Bi(0001) [R$\bar{3}$m] covered by FePt(101) [P4/mmm]; r²SCAN+rVV10; W$_{sep}$ 1.22 J/m2; minimum interfacial distance 2.83 angstrom; contact potential difference (CPD) 0.66 eV